Task: estimate the scalar-relativistic MP2 result for a two-atom system of uncharged Sn and Sb in free space (lowest electronic state found, relative to the separated-atom limit) (remark: not checked against measurements).
Answer: interaction energy (0.9 Å apart) 467.2 eV, interaction energy (1 Å apart) 295.9 eV, interaction energy (1.1 Å apart) 187.5 eV, interaction energy (1.2 Å apart) 119.8 eV, interaction energy (1.3 Å apart) 77.37 eV and interaction energy (1.4 Å apart) 50.34 eV

Q: What does scalar-relativistic PBE0 give for a two-atom system of uncharged F and Ne in free space (lowest electronic state found, relative to the separated-atom limit) (remark: not checked against measurements)?
A: The interaction energy (0.3 Å apart) is 959.9 eV, the interaction energy (0.35 Å apart) is 663.0 eV, the interaction energy (0.4 Å apart) is 466.5 eV, the interaction energy (0.45 Å apart) is 332.1 eV, the interaction energy (0.5 Å apart) is 239.2 eV and the interaction energy (0.6 Å apart) is 129.0 eV.